We ran PBEsol on HSE06 geometries on a tin-for-hafnium substitution next to a tungsten-for-hafnium substitution in m-hafnium oxide (charge -1, spin 1/2, about C1 symmetry, nucleus: W with 7 O at 2.03 to 2.18 Å, part of the defect and with the most spin) (remark: transition-metal guests' couplings missed their lab check; this charge is never the stable one; may be spin-contaminated; much of the isotropic part may be the PAW potential's error; the PAW potential made test molecules' isotropic parts too large; the orbital term is left out, and may be large; the isotropic part lacks core polarization) and found that its isotropic ¹⁸³W hyperfine coupling a is -173 MHz.